* rhombohedral tungsten disulfide: evGW0@r2SCAN calculated direct gap Eg,dir 2.503 eV; vs experiment: smallest direct gap 2.06 eV (3R, 77 K, A exciton transition energy, exciton binding not added)
* FeRhS4 in P21/c, (010) surface, 11.0 Å film: r2SCAN (remark: doubtful: it includes the strain energy of another functional's geometry) surface formation energy 0.50 J/m^2
* Te2As2Se in R-3m, sheet, 1 layer: LAK ionization potential 4.77 eV
* (010)-oriented Sc2S2Te surface in Immm, No. 71, 12.6 Å thick layer: HSE06 ionization potential 5.82 eV